Formula & Symmetry & Theory & Remark & Formation energy from the elements [eV/atom] \\
\hline
BaAu2SnTe3Se & #1 & rMS-RPBEl & doubtful: it includes the strain energy of another functional's geometry & -0.59 \\